First-principles data

Cl substituting for S in Mg4STe3 (Pmn21) (1 in 4) was studied in LDA (remark: doubtful: it includes the strain energy of another functional's geometry), where its substitutional energy equals 1.53 eV.
Within HSEsol, the (001) surface of Ag8In (I4/mmm) (8.3 Å film) (remark: doubtful: it includes the strain energy of another functional's geometry) is found to have a surface energy per unit area of 1.05 J/m^2.